Simulation summary

Task: estimate the PBE0 result for a complex of an O vacancy defect and a H interstitial in beta-Ga2O3 (remark: the atom fills the vacancy).
Answer: binding energy Eb (positive means attraction) for (Vac_O-H_i)^{+} formed from Vac_O^{0} + H_i^{+} 0.48 eV

Task: estimate the r²SCAN with HSE06 band edges result for a Cl substitutional on O in triclinic Bi4O7 (P-1) (chemical potentials from equilibrium with the compound's decomposition products, position 2i, (x, y, z) = (0.1, 0.68, 0.54)) (remark: further charges may be stable).
Answer: E_form (EF at midgap) 1.80 eV